Calculated properties

| compound | space group | case | functional | remark | conduction-band effective mass [m₀] | experiment |
|---|---|---|---|---|---|---|
| Al5BN6 | R3, No. 146 | - | PBEsol | - | 0.35 | - |
| MgO4Sc2 | Fd-3m, No. 227 | - | r2SCAN | - | 0.90 | - |
| cubic KBH4 | F-43m | -2% uniaxial strain along [110] | WC | doubtful | 0.65 | - |
| NaInCl4 | R-3m | - | PBE+D3(BJ) | - | 0.45 | - |
| β-quartz silica | - | - | r²SCAN+D3(BJ) | - | 0.52 | SiO2 (amorphous): electron mass 0.5 m_e (film, tunnelling effective mass, thermally grown thin oxide, Fowler-Nordheim tunnelling) |
| CdHgS6Zr2 | R32, No. 155 | -0.8% (0001) biaxial strain | LDA | - | 0.38 | - |
| γ-bismuth stannate | - | - | PBE+D3 | - | 0.40 | - |
| Ga4Cl7 | R-3m | at 4 GPa | PBEsol | - | 0.48 | - |
| Zn2HfTiO6 | C2/m | - | PBE | - | 1.32 | - |
| Mg2Zn3S5 | R3m | - | PBE | - | 0.20 | - |
| PbGa2ZrO6 | R32 | - | PBEsol | - | 0.73 | - |
| ordered Sn0.75Ge0.25O2 | P3m1, No. 156 | - | PBE | - | 0.25 | - |
| S3SiZn | Cc, No. 9 | +1.5% uniaxial deformation along [001] | PBE | - | 0.65 | - |
| ZrGeO4 | I-4m2 | - | LDA | - | 0.60 | - |
| ordered MgSe0.25Te0.75 | P3m1, No. 156 | - | PBE | - | 0.21 | - |
| ordered In1.5Al0.5O3 | R3, No. 146 | +1.8% shear deformation between [1-100] and [0001] | PBEsol | - | 0.18 | - |
| AlLa2O6Sc | I4/m, No. 87 | +2% uniaxial deformation along [100] | PBEsol | - | 0.69 | - |
| gamma-copper(I) iodide | F-43m, No. 216 | biaxially strained by +2% in the (111) plane, cell otherwise fixed | RPBE+U | - | 0.20 | unstrained CuI (F-43m): electron mass 0.33 m_e (weighted average over directions) |
| NaS3Ta | R3c, No. 161 | - | PBEsol | - | 0.51 | - |
| BGaP2 | P3m1, No. 156 | - | LDA | doubtful: the gap is so narrow that the bands may be inverted | 0.33 | - |
| GaIn3S2Te2 | P3m1, No. 156 | +0.75% (0001) biaxial strain | r2SCAN | - | 0.14 | - |
| Pb3ZrTi2O9 | P4mm | - | PBE | - | 0.99 | - |
| Ca3Cl3P | Pm-3m, No. 221 | - | PBE | - | 0.47 | - |
| ordered Sn0.2Si0.8C | P3m1, No. 156 | +4.5% uniaxial deformation along [11-20] | GFN1-xTB (tight binding) | - | 0.74 | - |